1. Al,Ta-codoped polar orthorhombic HfO2 (Pca2₁) with 6.25% Al and 6.25% Ta on the cation sites, (001) film at 0% biaxial strain, one quasi-random Hf28Al2Ta2O64 cell: r2SCAN+rVV10 average effective coordination number of O 3.3, average bond length of O 2.105 Å
2. La,W co-doped antipolar orthorhombic Pbca HfO2 with 12.5% La and 6.25% W on the cation sites, stress-free, one quasi-random Hf26La4W2O64 cell: r2SCAN+rVV10 average effective coordination number of O 3.2, average bond length of O 2.126 Å